Simulation summary

Ni4Pt5 [C2/m], (11-2) surface
functional: r2SCAN+rVV10
work function φ: 5.08 eV

Pd2Cu5 [C2/c], (51-1) surface
functional: r²SCAN
work function φ: 4.75 eV

Hf$_2$SbSc [No. 63], (010) facet
functional: PBEsol
work function φ: 2.95 eV

ZrAl3-type MnPd$_3$, (114) facet
functional: r²SCAN
work function φ: 4.76 eV

MgN$_3$Ti$_2$ [No. 62], (203) facet
functional: r²SCAN
work function φ: 2.99 eV

AuInMg [No. 216], (110) facet
functional: r2SCAN+rVV10
work function φ: 4.12 eV

Co$_2$Fe$_8$Ga [No. 12], (001) facet
functional: r²SCAN
work function φ: 4.01 eV

D0a AlCu$_3$, (100) facet
functional: r²SCAN
work function φ: 4.89 eV